Computed values

MoCl5 adsorbed on a full inhibitor layer of phenol (bound by phenol → C6H5O* + ½ H2; 5.6 per nm²) on bare (100) face of TiN (1.78 nm² of surface per supercell) was studied in r2SCAN+rVV10 (remark: its electronic state is in doubt; the adsorbed precursor is ionized, so this holds only at about one per cell), where its shortest distance from the molecule's Cl to an inhibitor's H equals 2.69 Å, its height of the precursor's Mo above the undisturbed layer's top heavy atom equals 3.7 Å and its net Bader charge of the adsorbed molecule equals -0.65 e.